First-principles data

Task: estimate the DFT (PBEsol) result for intergranular diffusion of S along the Σ5 (001) twist grain boundary of fcc Ir (remark: the same calculation in r2SCAN missed its lab check).
Answer: migration barrier of the pair of substitutional S and a vacancy on Ir sites (along [310]) 1.79 eV, migration barrier of the pair of substitutional S and a vacancy on Ir sites (along [-130]) 1.78 eV and migration barrier of the S interstitial or interstitialcy (along [310]) 1.76 eV